r2SCAN ΔSCF on r2SCAN+rVV10 geometries gives a surface Mo atom (bonded to H and 10 Mo, and to C of the adsorbate; level with the adsorbate-free surface's top heavy atom) beside the adsorbed product of the step OMe* → H2C=O* + H* (earlier: OMe is adsorbed alone) on bare (110)-oriented molybdenum surface (0.89 nm⁻² coverage) (remark: the product may have lower forms) a Mo 3d5/2 core-electron binding energy (CEBE) from EF on a scale anchored to one measured line of 227.74 eV, a XPS chemical shift of Mo 3d5/2 from the substrate component of -0.15 eV, a Mo 3d5/2 initial-state shift vs. the substrate line of -0.02 eV and a screening component of the substrate-referenced molybdenum 3d5/2 binding-energy shift of -0.13 eV.